Calculated properties

* hydroxylated m-HfO2(-111) with terminal and bridging OH coverages of 2.3 and 2.3 nm⁻², Hf atom (in C6H17HfN3; bonded to 3 N and C, and to 2 O of the surface) of the adsorbed product of the step O-Hf(NMe2)3* + O → O-Hf(NMe2)2(NMeCH2)* + OH (earlier: Hf(NMe2)4 binds at O-H and loses NMe2 as HNMe2), coverage 0.76 per nm²: r2SCAN ΔSCF on r2SCAN+rVV10 geometries (remark: its lab check passed, but had no case like this; its calibration, in a metal, may not carry over; the product may have lower forms; less sure for a transition metal in a compound) EB(Hf 4f7/2) (adsorbate-free surface E_vac = 0, calibrated to one experimental line) 20.59 eV